Relaxed structures from a DFT study of Ti on Si's site near the interface of pseudomorphic Si0.75Ge0.25 on Si(001)

They can include metastable forms and reference structures, such as a clean host or a free molecule. Learned potentials proposed many of the starting structures, and made any amorphous part.

A periodic cell (Ge30Si209Ti, charge -2, net moment 2 μB), relaxed in r2SCAN:
240
Lattice="12.174 0 0 0 12.174 0 0 0 32.9198" pbc="T T T"
Si 7.914 0.599 0.686
Si 11.563 1.855 0.691
Si 3.038 3.033 0.711
Si 6.678 4.287 0.69
Ge 10.342 5.476 0.711
Si 1.829 6.684 0.709
Si 5.469 7.925 0.707
Ge 9.12 9.135 0.712
Ge 0.628 10.309 0.69
Si 4.268 11.565 0.713
Ge 0.012 0.026 2.084
Si 3.66 1.216 2.077
Ge 7.309 2.444 2.08
Si 10.97 3.635 2.101
Si 2.407 4.851 2.061
Si 6.103 6.108 2.055
Si 9.747 7.308 2.116
Si 1.229 8.479 2.107
Si 4.853 9.738 2.084
Si 8.471 10.978 2.084
Ge 4.248 5.497 3.439
Si 7.908 6.712 3.435
Si 1.866 0.609 3.46
Si 5.469 1.8 3.458
Si 9.164 3.034 3.468
Si 0.603 4.275 3.457
Si 11.577 7.891 3.469
Si 3.038 9.134 3.464
Si 6.667 10.354 3.454
Ge 10.306 11.568 3.49
Si 6.088 0.004 4.833
Ge 8.53 4.879 4.848
Si 3.61 7.319 4.841
Si 7.288 8.52 4.783
Si 10.968 9.705 4.816
Si 2.464 10.973 4.818
Si 9.724 1.249 4.879
Ge 1.215 2.432 4.86
Ge 4.869 3.626 4.876
Si 0.004 6.077 4.85
Si 7.892 0.649 6.207
Si 10.381 5.466 6.242
Si 1.82 6.682 6.222
Ge 5.478 7.887 6.204
Ge 9.126 9.088 6.189
Ge 0.614 10.357 6.207
Si 4.26 11.615 6.193
Si 11.542 1.819 6.255
Si 3.03 3.048 6.281
Si 6.707 4.255 6.261
Si 12.167 0.012 7.624
Si 3.656 1.22 7.613
Si 7.306 2.438 7.612
Si 10.969 3.645 7.617
Si 2.428 4.876 7.619
Si 6.08 6.054 7.622
Si 9.709 7.255 7.598
Si 1.206 8.499 7.578
Ge 4.879 9.79 7.595
Ge 8.544 10.991 7.596
Si 1.824 0.606 8.963
Si 5.476 1.856 8.973
Si 9.145 3.022 8.97
Si 0.61 4.264 8.992
Si 4.26 5.446 8.982
Si 7.906 6.653 8.968
Ge 11.534 7.924 8.977
Ge 3.006 9.14 8.996
Si 6.718 10.379 8.976
Si 10.376 11.575 9.021
Si 1.241 2.423 10.32
Si 8.509 4.829 10.321
Ge 7.322 8.534 10.341
Ge 6.114 0.031 10.374
Si 9.731 1.214 10.365
Si 4.864 3.644 10.371
Si 0.005 6.093 10.352
Ge 3.663 7.269 10.403
Si 10.953 9.76 10.409
Si 2.38 10.983 10.371
Ge 11.59 1.802 11.744
Si 3.017 3.03 11.711
Si 6.717 4.251 11.707
Ge 10.321 5.508 11.733
Si 7.947 0.632 11.788
Si 1.781 6.678 11.751
Si 5.528 7.888 11.757
Si 9.136 9.157 11.776
Si 0.612 10.339 11.771
Ge 4.221 11.577 11.769
Si 2.355 4.83 13.038
Si 3.602 1.25 13.141
Si 7.305 2.458 13.122
Si 6.194 6.084 13.056
Si 9.713 7.34 13.15
Si 1.257 8.519 13.122
Ge 10.938 3.656 13.188
Ge 4.887 9.7 13.178
Si 8.528 10.969 13.151
Si 0.01 12.137 13.16
Si 1.822 0.592 14.519
Ge 5.467 1.826 14.527
Si 9.071 3.068 14.538
Si 0.641 4.264 14.512
Ti 4.263 5.474 14.517
Si 7.919 6.7 14.524
Ge 11.573 7.953 14.508
Si 10.353 11.557 14.517
Si 3.027 9.116 14.56
Si 6.734 10.347 14.552
Ge 9.716 1.222 15.911
Ge 1.237 2.435 15.921
Si 8.503 4.883 15.913
Ge 0.03 6.08 15.93
Si 7.306 8.512 15.906
Si 10.948 9.772 15.924
Si 2.429 10.958 15.893
Si 6.085 12.144 15.917
Si 4.897 3.601 16.028
Si 3.634 7.38 16.005
Si 7.877 0.598 17.306
Si 11.562 1.832 17.311
Si 3.073 3.02 17.346
Si 6.718 4.254 17.323
Si 10.328 5.466 17.288
Si 1.846 6.723 17.346
Si 5.487 7.949 17.308
Si 9.126 9.129 17.276
Si 0.61 10.357 17.278
Si 4.251 11.555 17.277
Si 9.737 7.305 18.644
Si 3.644 1.186 18.679
Si 7.325 2.434 18.678
Si 10.952 3.655 18.662
Si 2.444 4.868 18.669
Si 6.089 6.098 18.651
Si 1.197 8.538 18.675
Si 4.884 9.758 18.672
Si 8.513 10.948 18.654
Si 0 12.172 18.655
Si 1.82 0.59 20.033
Si 5.481 1.824 20.019
Si 9.144 3.032 20.037
Si 0.611 4.264 20.017
Si 4.269 5.483 20.02
Si 7.912 6.702 20.012
Si 11.549 7.921 20.023
Si 3.044 9.138 20.015
Si 6.698 10.364 20.034
Si 10.344 11.561 20.011
Si 6.096 0.012 21.392
Si 9.75 1.208 21.388
Si 1.216 2.433 21.376
Si 4.872 3.653 21.376
Si 8.523 4.873 21.374
Si 12.171 6.09 21.375
Si 3.651 7.308 21.375
Si 7.303 8.525 21.379
Si 10.943 9.741 21.384
Si 2.43 10.947 21.393
Si 7.921 0.613 22.749
Si 11.573 1.821 22.744
Si 3.044 3.045 22.733
Si 6.699 4.262 22.735
Si 10.347 5.479 22.736
Si 1.824 6.698 22.733
Si 5.476 7.915 22.736
Si 9.123 9.134 22.746
Si 0.602 10.341 22.744
Si 4.262 11.569 22.739
Si 3.652 1.22 24.096
Si 7.309 2.44 24.101
Si 10.957 3.652 24.097
Si 2.433 4.87 24.092
Si 6.086 6.088 24.094
Si 9.738 7.304 24.098
Si 1.213 8.517 24.101
Si 4.87 9.741 24.096
Si 8.52 10.959 24.107
Si 0.003 12.171 24.104
Si 1.829 0.611 25.459
Si 5.479 1.828 25.454
Si 9.133 3.046 25.46
Si 0.609 4.263 25.455
Si 4.26 5.478 25.451
Si 7.912 6.694 25.456
Si 11.562 7.911 25.461
Si 3.042 9.132 25.454
Si 6.692 10.348 25.461
Si 10.349 11.567 25.463
Si 6.083 0.001 26.816
Si 9.739 1.219 26.82
Si 1.217 2.438 26.816
Si 4.868 3.652 26.812
Si 8.52 4.868 26.817
Si 12.171 6.085 26.819
Si 3.651 7.305 26.81
Si 7.305 8.52 26.816
Si 10.957 9.739 26.818
Si 2.436 10.958 26.815
Si 7.909 0.609 28.175
Si 11.567 1.831 28.178
Si 3.045 3.046 28.174
Si 6.692 4.258 28.175
Si 10.345 5.474 28.176
Si 1.827 6.699 28.172
Si 5.478 7.909 28.169
Si 9.13 9.132 28.177
Si 0.611 10.35 28.173
Si 4.259 11.567 28.178
Si 0.004 0.003 29.533
Si 3.651 1.222 29.537
Si 7.297 2.431 29.537
Si 10.955 3.653 29.544
Si 2.436 4.874 29.532
Si 6.078 6.083 29.532
Si 9.733 7.301 29.531
Si 1.221 8.525 29.533
Si 4.872 9.735 29.527
Si 8.52 10.959 29.536
Si 1.827 0.611 30.896
Si 5.473 1.827 30.904
Si 9.123 3.04 30.895
Si 0.615 4.266 30.894
Si 4.256 5.48 30.901
Si 7.902 6.696 30.887
Si 11.564 7.909 30.881
Si 3.053 9.126 30.892
Si 6.691 10.349 30.891
Si 10.351 11.574 30.889
Si 8.493 4.866 32.239
Si 0.019 6.098 32.246
Si 7.274 8.514 32.243
Si 10.953 9.735 32.221
Si 2.471 10.961 32.241
Si 9.741 1.218 32.26
Si 1.219 2.438 32.255
Si 4.856 3.653 32.265
Si 3.649 7.304 32.268
Si 6.085 12.17 32.259

A periodic cell (Ge30Si209Ti), relaxed in r2SCAN:
240
Lattice="12.174 0 0 0 12.174 0 0 0 32.9198" pbc="T T T"
Si 7.912 0.605 0.696
Si 11.561 1.861 0.699
Si 3.035 3.039 0.716
Si 6.677 4.292 0.696
Ge 10.342 5.485 0.721
Si 1.826 6.692 0.715
Si 5.466 7.933 0.714
Ge 9.118 9.143 0.721
Ge 0.625 10.317 0.698
Si 4.265 11.572 0.722
Ge 0.008 0.035 2.097
Si 3.654 1.224 2.089
Ge 7.306 2.451 2.092
Si 10.966 3.644 2.112
Si 2.404 4.859 2.068
Si 6.103 6.116 2.063
Si 9.749 7.321 2.129
Si 1.227 8.49 2.116
Si 4.853 9.748 2.097
Si 8.47 10.987 2.099
Ge 4.244 5.511 3.447
Si 7.907 6.724 3.445
Si 1.857 0.625 3.479
Si 5.462 1.811 3.471
Si 9.159 3.046 3.484
Si 0.599 4.29 3.469
Si 11.578 7.913 3.49
Si 3.034 9.152 3.478
Si 6.665 10.368 3.473
Ge 10.302 11.584 3.51
Si 7.291 8.531 4.801
Si 10.975 9.731 4.848
Si 2.458 10.992 4.84
Si 6.079 0.02 4.853
Si 9.715 1.265 4.904
Ge 1.204 2.453 4.881
Ge 4.862 3.642 4.886
Ge 8.529 4.895 4.863
Si 0.001 6.094 4.868
Si 3.605 7.334 4.851
Si 7.877 0.671 6.233
Si 1.816 6.704 6.239
Ge 5.472 7.905 6.214
Ge 9.131 9.098 6.211
Si 4.25 11.638 6.219
Si 11.527 1.851 6.285
Si 3.023 3.073 6.298
Si 6.698 4.278 6.269
Si 10.377 5.483 6.264
Ge 0.617 10.397 6.252
Si 3.644 1.252 7.64
Si 7.291 2.473 7.634
Si 2.42 4.901 7.642
Si 6.068 6.075 7.636
Si 9.722 7.27 7.631
Si 1.205 8.519 7.604
Ge 4.87 9.804 7.611
Ge 8.538 11.003 7.609
Si 12.17 0.068 7.672
Si 10.951 3.673 7.659
Si 1.827 0.688 9.032
Si 5.458 1.904 8.998
Si 9.111 3.058 9.014
Si 0.605 4.292 9.024
Si 4.25 5.478 9.008
Si 7.895 6.675 8.978
Ge 11.552 7.932 9.022
Ge 3.004 9.16 9.026
Si 6.707 10.393 8.991
Si 10.362 11.601 9.032
Ge 6.126 0.069 10.364
Si 9.712 1.233 10.38
Si 1.259 2.519 10.427
Si 4.826 3.685 10.42
Si 8.476 4.881 10.369
Si 0.03 6.098 10.412
Ge 7.334 8.553 10.36
Si 10.956 9.789 10.415
Si 2.349 11.009 10.381
Ge 3.648 7.285 10.451
Ge 11.57 1.809 11.75
Ge 10.313 5.524 11.748
Ge 4.188 11.711 11.717
Si 7.927 0.661 11.812
Si 6.672 4.27 11.758
Si 1.799 6.681 11.848
Si 5.535 7.917 11.772
Si 9.143 9.186 11.779
Si 0.596 10.358 11.794
Si 3.028 3.176 11.875
Si 9.723 7.371 13.14
Si 1.265 8.553 13.146
Ge 4.843 9.839 13.101
Si 3.575 1.308 13.188
Si 7.266 2.478 13.163
Ge 10.892 3.645 13.173
Si 6.068 6.059 13.162
Si 8.52 10.987 13.156
Si 12.167 12.153 13.171
Si 2.429 4.978 13.349
Si 1.807 0.573 14.534
Si 0.56 4.228 14.517
Si 7.937 6.732 14.512
Ge 11.579 7.933 14.522
Si 10.342 11.563 14.528
Ge 5.4 1.958 14.576
Si 9.048 3.078 14.551
Si 3.054 9.021 14.603
Si 6.714 10.413 14.559
Ti 5.264 7.796 14.681
Si 3.717 5.886 15.219
Si 6.048 0.048 15.932
Ge 9.701 1.225 15.917
Ge 1.21 2.414 15.932
Si 8.456 4.893 15.916
Ge 12.137 6.021 15.937
Si 10.973 9.769 15.912
Si 2.458 10.918 15.862
Si 4.73 3.826 15.993
Si 7.39 8.572 15.954
Si 2.018 6.458 17.054
Si 5.415 7.867 17.203
Si 7.868 0.597 17.308
Si 11.551 1.792 17.318
Si 6.641 4.273 17.288
Si 10.281 5.436 17.297
Si 9.198 9.145 17.322
Si 0.659 10.302 17.252
Si 4.25 11.523 17.271
Si 3.05 2.974 17.362
Si 1.361 8.376 18.454
Si 7.28 2.441 18.641
Si 6.086 6.108 18.634
Si 4.908 9.693 18.599
Si 0.018 12.118 18.637
Si 3.652 1.143 18.668
Si 10.935 3.623 18.662
Si 2.416 4.805 18.671
Si 9.746 7.273 18.654
Si 8.513 10.954 18.662
Si 11.666 7.859 19.9
Si 3.065 9.08 19.942
Si 1.821 0.564 20.017
Si 5.473 1.802 20.011
Si 9.111 3.018 20.012
Si 0.591 4.228 20.022
Si 4.259 5.459 19.994
Si 7.908 6.688 20.013
Si 6.692 10.321 20.005
Si 10.364 11.534 20
Si 11.005 9.679 21.306
Si 2.44 10.896 21.337
Si 9.741 1.189 21.363
Si 1.212 2.4 21.368
Si 4.868 3.637 21.361
Si 8.519 4.855 21.366
Si 0.005 6.07 21.354
Si 3.659 7.283 21.351
Si 7.309 8.507 21.373
Si 6.094 12.152 21.364
Si 7.92 0.58 22.726
Si 11.563 1.801 22.728
Si 3.041 3.025 22.72
Si 6.695 4.241 22.725
Si 10.35 5.467 22.718
Si 1.832 6.68 22.716
Si 5.478 7.894 22.724
Si 9.166 9.1 22.695
Si 0.618 10.312 22.709
Si 4.259 11.534 22.707
Si 3.651 1.192 24.071
Si 7.31 2.413 24.081
Si 10.96 3.638 24.08
Si 2.435 4.853 24.08
Si 6.087 6.069 24.085
Si 9.743 7.286 24.084
Si 1.219 8.499 24.085
Si 4.873 9.721 24.082
Si 8.546 10.926 24.071
Si 0.004 12.144 24.076
Si 1.827 0.593 25.438
Si 5.478 1.805 25.435
Si 9.133 3.031 25.443
Si 0.609 4.25 25.444
Si 4.259 5.463 25.443
Si 7.914 6.682 25.444
Si 11.566 7.897 25.448
Si 3.045 9.118 25.444
Si 6.708 10.327 25.433
Si 10.355 11.547 25.446
Si 9.744 1.206 26.806
Si 1.219 2.423 26.803
Si 4.87 3.634 26.799
Si 8.521 4.855 26.807
Si -0.001 6.074 26.811
Si 3.652 7.292 26.804
Si 7.308 8.508 26.806
Si 10.96 9.725 26.811
Si 2.437 10.946 26.805
Si 6.093 12.157 26.797
Si 7.912 0.601 28.165
Si 11.568 1.822 28.17
Si 3.045 3.036 28.166
Si 6.691 4.249 28.166
Si 10.344 5.467 28.17
Si 1.827 6.691 28.168
Si 5.478 7.903 28.163
Si 9.13 9.124 28.171
Si 0.613 10.342 28.168
Si 4.264 11.557 28.165
Si 3.655 1.213 29.531
Si 7.3 2.425 29.532
Si 10.956 3.647 29.539
Si 2.437 4.866 29.528
Si 6.079 6.077 29.527
Si 9.733 7.295 29.529
Si 1.221 8.519 29.531
Si 4.872 9.73 29.523
Si 8.521 10.955 29.532
Si 0.005 12.17 29.529
Si 1.829 0.608 30.895
Si 5.474 1.826 30.903
Si 9.123 3.039 30.895
Si 0.614 4.264 30.894
Si 4.255 5.479 30.9
Si 7.9 6.695 30.887
Si 11.562 7.909 30.882
Si 3.052 9.126 30.892
Si 6.69 10.349 30.891
Si 10.35 11.573 30.889
Si 8.494 4.868 32.244
Si 0.018 6.099 32.25
Si 7.274 8.517 32.248
Si 10.951 9.738 32.227
Si 2.471 10.962 32.246
Si 9.741 1.22 32.264
Si 1.219 2.438 32.258
Si 4.856 3.654 32.267
Si 3.649 7.306 32.271
Si 6.085 12.172 32.264

A periodic cell (Ge30Si209Ti, charge -1, net moment 1 μB), relaxed in r2SCAN:
240
Lattice="12.174 0 0 0 12.174 0 0 0 32.9198" pbc="T T T"
Si 7.922 0.605 0.692
Si 11.571 1.857 0.695
Si 3.046 3.035 0.714
Si 6.69 4.292 0.695
Ge 10.353 5.482 0.72
Si 1.837 6.686 0.713
Si 5.479 7.928 0.712
Ge 9.13 9.139 0.718
Ge 0.637 10.311 0.693
Si 4.279 11.566 0.72
Ge 0.027 0.03 2.088
Si 3.672 1.219 2.083
Ge 7.326 2.452 2.087
Si 10.983 3.639 2.107
Si 2.42 4.854 2.067
Si 6.12 6.113 2.064
Si 9.766 7.318 2.126
Si 1.241 8.483 2.111
Si 4.872 9.741 2.095
Si 8.485 10.985 2.091
Ge 4.263 5.501 3.446
Si 7.93 6.716 3.445
Si 1.877 0.614 3.469
Si 5.485 1.806 3.461
Si 9.182 3.038 3.481
Si 0.617 4.279 3.465
Si 11.596 7.905 3.487
Si 3.052 9.138 3.468
Si 6.69 10.355 3.469
Ge 10.323 11.575 3.495
Si 6.109 0.014 4.835
Si 3.63 7.326 4.846
Si 7.325 8.522 4.804
Si 10.991 9.727 4.839
Si 2.477 10.976 4.824
Si 9.751 1.252 4.892
Ge 1.23 2.439 4.872
Ge 4.888 3.631 4.882
Ge 8.559 4.887 4.861
Si 0.025 6.084 4.862
Si 7.92 0.643 6.21
Si 1.84 6.692 6.232
Ge 5.502 7.893 6.206
Ge 9.169 9.081 6.224
Ge 0.633 10.391 6.237
Si 4.276 11.627 6.186
Si 11.562 1.833 6.281
Si 3.047 3.058 6.289
Si 6.731 4.258 6.261
Si 10.411 5.47 6.264
Si 3.669 1.224 7.615
Si 7.34 2.437 7.603
Si 2.453 4.889 7.632
Si 6.105 6.06 7.62
Si 9.773 7.25 7.648
Si 1.217 8.514 7.582
Ge 4.906 9.808 7.582
Ge 8.564 10.988 7.614
Si 0.034 0.054 7.677
Si 10.997 3.658 7.652
Si 5.51 1.839 8.939
Si 1.866 0.68 9.041
Si 9.158 3.028 8.987
Si 0.647 4.282 9.03
Si 4.29 5.459 8.986
Si 7.932 6.655 8.97
Ge 3.018 9.189 8.961
Si 6.73 10.37 8.991
Si 10.4 11.572 9.034
Ge 11.614 7.897 9.057
Si 4.917 3.618 10.326
Si 8.528 4.843 10.336
Ge 3.666 7.327 10.347
Ge 6.13 0.034 10.373
Si 9.761 1.216 10.37
Si 1.344 2.531 10.436
Ge 7.331 8.518 10.356
Si 10.969 9.755 10.429
Si 2.393 11.001 10.379
Si 0.136 6.07 10.472
Ge 11.636 1.8 11.738
Si 6.71 4.263 11.697
Ge 10.344 5.529 11.728
Si 5.502 7.877 11.736
Si 7.967 0.637 11.784
Si 3.168 3.196 11.836
Si 9.133 9.149 11.782
Si 0.626 10.329 11.778
Ge 4.23 11.597 11.77
Si 1.984 6.623 11.877
Si 5.746 5.946 13.027
Si 3.635 1.284 13.137
Si 7.32 2.467 13.106
Si 1.231 8.485 13.117
Si 8.512 10.964 13.149
Ge 10.928 3.65 13.15
Si 9.558 7.287 13.151
Ge 4.852 9.693 13.159
Si 0.021 12.131 13.165
Si 3.268 5.135 13.3
Si 0.639 4.267 14.442
Si 1.842 0.598 14.506
Ge 5.48 1.863 14.538
Si 9.077 3.073 14.546
Si 7.641 6.612 14.457
Ge 11.485 7.907 14.475
Si 6.699 10.342 14.538
Si 10.345 11.547 14.507
Si 2.998 9.075 14.562
Ti 2.594 4.907 15.725
Si 3.646 7.222 15.848
Ge 9.709 1.212 15.905
Ge 1.187 2.41 15.927
Si 4.829 3.759 15.855
Si 8.426 4.886 15.889
Ge 12.114 6.058 15.932
Si 7.234 8.475 15.873
Si 10.912 9.744 15.902
Si 2.421 10.941 15.877
Si 6.076 12.156 15.902
Si 9.076 9.096 17.239
Si 0.579 10.359 17.245
Si 7.864 0.583 17.297
Si 11.534 1.82 17.331
Si 6.63 4.237 17.277
Si 10.251 5.464 17.293
Si 1.821 6.787 17.335
Si 5.402 7.899 17.255
Si 4.243 11.536 17.25
Si 3.11 2.978 17.353
Si 7.277 2.428 18.639
Si 6.06 6.088 18.624
Si 9.694 7.304 18.643
Si 4.848 9.722 18.632
Si 8.484 10.921 18.629
Si 3.643 1.144 18.677
Si 10.902 3.652 18.654
Si 2.434 4.871 18.656
Si 1.162 8.57 18.677
Si 12.142 12.152 18.654
Si 1.792 0.587 20.02
Si 5.465 1.816 20.016
Si 9.092 3.026 20.017
Si 0.579 4.264 19.983
Si 4.254 5.482 20.007
Si 7.871 6.694 20.003
Si 11.517 7.911 20.013
Si 3.025 9.135 20.008
Si 6.664 10.336 20.004
Si 10.309 11.537 20
Si 9.717 1.199 21.365
Si 1.194 2.437 21.353
Si 4.85 3.649 21.366
Si 8.494 4.867 21.363
Si 12.154 6.085 21.36
Si 3.631 7.304 21.367
Si 7.275 8.517 21.372
Si 10.92 9.731 21.381
Si 2.414 10.946 21.384
Si 6.074 12.164 21.373
Si 7.897 0.599 22.735
Si 11.547 1.818 22.72
Si 3.021 3.043 22.72
Si 6.676 4.256 22.73
Si 10.327 5.472 22.721
Si 1.806 6.693 22.724
Si 5.454 7.912 22.734
Si 9.099 9.123 22.739
Si 0.583 10.337 22.734
Si 4.245 11.562 22.733
Si 3.635 1.219 24.086
Si 7.293 2.431 24.089
Si 10.94 3.646 24.083
Si 2.418 4.867 24.086
Si 6.07 6.084 24.09
Si 9.723 7.295 24.09
Si 1.199 8.515 24.093
Si 4.854 9.738 24.095
Si 8.505 10.952 24.099
Si 12.16 12.172 24.089
Si 1.814 0.609 25.449
Si 5.465 1.824 25.447
Si 9.119 3.039 25.45
Si 0.594 4.258 25.446
Si 4.246 5.475 25.448
Si 7.9 6.688 25.45
Si 11.549 7.907 25.453
Si 3.028 9.129 25.451
Si 6.68 10.345 25.457
Si 10.336 11.564 25.453
Si 6.075 0.001 26.813
Si 9.732 1.218 26.816
Si 1.209 2.437 26.811
Si 4.861 3.65 26.808
Si 8.511 4.864 26.813
Si 12.164 6.083 26.813
Si 3.643 7.303 26.807
Si 7.299 8.517 26.811
Si 10.949 9.738 26.812
Si 2.427 10.958 26.811
Si 7.903 0.609 28.173
Si 11.561 1.829 28.175
Si 3.039 3.044 28.171
Si 6.686 4.256 28.173
Si 10.338 5.473 28.172
Si 1.821 6.696 28.17
Si 5.472 7.908 28.166
Si 9.124 9.131 28.173
Si 0.605 10.348 28.171
Si 4.252 11.566 28.175
Si 0.004 0.002 29.532
Si 3.651 1.222 29.537
Si 7.298 2.433 29.538
Si 10.955 3.654 29.541
Si 2.436 4.873 29.531
Si 6.078 6.084 29.531
Si 9.734 7.302 29.529
Si 1.221 8.525 29.532
Si 4.872 9.735 29.526
Si 8.52 10.96 29.535
Si 1.83 0.61 30.898
Si 5.475 1.828 30.905
Si 9.125 3.042 30.897
Si 0.617 4.266 30.894
Si 4.257 5.481 30.902
Si 7.904 6.698 30.887
Si 11.565 7.909 30.881
Si 3.056 9.125 30.892
Si 6.693 10.35 30.892
Si 10.352 11.574 30.889
Si 8.503 4.872 32.244
Si 0.025 6.1 32.249
Si 7.282 8.518 32.247
Si 10.959 9.738 32.224
Si 2.481 10.961 32.245
Si 6.092 0 32.263
Si 9.748 1.221 32.263
Si 1.226 2.44 32.258
Si 4.864 3.657 32.269
Si 3.656 7.306 32.272
